Formula & System & Functional & Remark & Result \\
\hline
bare Au(111) surface & Si atom (in ClH2Si; bonded to 2 H and Cl, and to Au of the surface) of the adsorbed product of the step SiH2Cl2 → SiH2Cl* + Cl*, θ = 0.86 nm⁻² & r²SCAN+rVV10 & the real surface's full reconstruction is left out; the product may have lower forms & bond length Si-H 1.48 Å; bond length Si-Cl 2.08 Å; bond length Si-Au (to the surface) 2.36 Å; height above the adsorbate-free surface's top heavy atom 2.5 Å \\
bare Ir(111) surface & Si atom (bonded to 3 H, and to Ir of the surface) of intact adsorbed SiH3, θ = 0.98 nm⁻² & r²SCAN+rVV10 & at best metastable, as a reacted form is lower & bond length Si-H 1.49 Å; bond length Si-Ir (to the surface) 2.38 Å; height above the adsorbate-free surface's top heavy atom 2.5 Å \\